compound; symmetry; method; net magnetic moment [μB per atom]
TaTiF7; I4/mmm, #139; r2SCAN+U+rVV10; 0.0